Computed values

crystal; symmetry; case; functional; remark; result
Sr2CuO3; Immm; B substituting for Cu, 1 in 5; r2SCAN+SOC; doubtful: the average over energy may be far from the value at the Fermi level itself, and can even change the other way; density of states within about 0.4 eV of the Fermi level 0.108 states/eV per atom
PtAuAg2; P-6m2; -; MACE-MPA-0 (machine-learned potential); -; energy of formation -0.03 eV per atom
orthorhombic ordered Hf₀.₅Zr₀.₅TiGe; Fmm2; -; SG4; -; calculated band gap 0.00 eV
trigonal HfRb₂F₆; P3̄m1; -; DFT-LDA; -; calculated band gap 7.10 eV
hexagonal FeNi₃ (0001); P6₃/mmc; d_slab = 6.0 Å; SCAN+rVV10; doubtful: it includes the strain energy of another functional's geometry; surface energy 2.45 J/m²
rhombohedral GaIr₃Y₂; R3̄m; -; r²SCAN; -; "lattice constant a 5.546 Å; lattice constant c 12.06 Å"
Cu2ZnSiS4; Pmn21; Fe substituting for Zn, 1 in 4; r²SCAN; -; "net spin moment of the cell 4 μB; largest spin moment on one atom 3.300 μB"
trigonal Zr₂HfS₄Se₂; P3̄m1; neutral Se_S (next to 3 Zr), 36-atom cell, chemical potentials of the pure elements; PET-OMAD-S (machine-learned potential); doubtful: it includes the strain energy of another functional's geometry; defect formation energy 0.37 eV
tolovkite (IrSbS); P2₁3; (001) surface plane, d_slab = 15.1 Å; HISS; -; calculated smallest direct gap 1.432 eV
Hf2Pt3; Fmmm; -; r²SCAN; -; density of states within about 0.4 eV of the Fermi level 0.433 states/eV per atom
orthorhombic PbCN₂; Pnma; isolated sheet, number of layers: 1; r2SCAN+rVV10; -; cleavage energy 0.41 J/m²
tetragonal AlAg₂Ti (110); P4/mmm; d_slab = 6.3 Å; HSE; -; calculated band gap 0.00 eV
monoclinic ordered BaAs₁.₅P₁.₅; Cm; -; mBEEF; -; volume 27.3 Å³ per atom
triclinic AlGaS₃; P1; neutral V_Al (4-fold site), 30 atoms per supercell; SCAN; -; "net spin moment of the cell 1 μB; largest spin moment on one atom 0.385 μB"
In6GaAs7; P1; Ge substituting for As (site 3 of 4), 1 in 14; r²SCAN; -; substitution energy 1.47 eV
tetragonal InB₃P₄; P4̄m2; -; r²SCAN; -; "lattice constant a 3.373 Å; lattice constant c 10.18 Å"